Computed values

Compound & Case & Method & Ground-state partial charge on C from Bader analysis [e] & Bader atomic charge q(C) in the core-hole final state, hole charge counted [e] & Core-hole-induced increase in the adsorbate's Bader electron count (overestimates CT) & max–min spread in initial-state C 1s chemical shifts among like atoms [eV] \\
\hline
α-cristobalite SiO2(101) with 4.9 single silanols per nm² & C atom (in a molecule with no bond to the surface; bonded to 2 H and 2 C; one of 2 alike) of intact adsorbed BuNH2, coverage 0.61 per nm² & r2SCAN on r2SCAN+rVV10 geometries & 0.07 & -1.07 & 0.05 & 0.13 \\